Calculations on a substitutional Ta impurity at the Al site (Ta(Al)) in tetragonal Al2 Ni1 O4 (I4₁/amd) (substituted fraction x = 1/8) with r2SCAN meta-GGA yield a substitutional energy of 0.8 eV. Calculations on monoclinic Ge2 Pb4 Se5 Te1 (C2/m) with PET-OMAD-S (machine-learned potential) yield a Voigt–Reuss–Hill shear modulus of 25.08 GPa, a Hill-averaged Young's modulus of 64.50 GPa, a max. Γ phonon freq. (computed cell) of 142.9 cm^-1, a Poisson's ratio (Hill) of 0.286, a polycrystalline P-wave velocity of 3.288 km s⁻¹ and a speed of sound (shear waves, polycrystal) of 1.801 km s⁻¹.